DFT results

When the band of the Si-O stretch of O bonded to Hf and Si (mixed with the Hf-O stretch of O bonded to Hf and Si; one mode per cell) at the reacting site after the step O-H* + Hf(OiPr)4 → O-Hf(OiPr)3* + iPrOH on OH-terminated α-cristobalite SiO2(101) with 4.9 single Si-OH groups per nm² (1.6 nm² surface cell) is calculated with DFT (PBEsol) (remark: such values missed their lab check in r2SCAN+rVV10; another conformer than in r2SCAN+rVV10; the product may have lower forms), the band position (harmonic approximation) is 1033 cm⁻¹.